Computed values

r2SCAN+U run on orthorhombic SnCu₂NaF₈ in Cmmm, #65 finished: calculated band gap in the semiconducting spin channel = 2.91 eV
r²SCAN run on lacunar spinel V₄AlS₈ in F4̄3m, #216 finished: calculated band gap in the semiconducting spin channel = 1.10 eV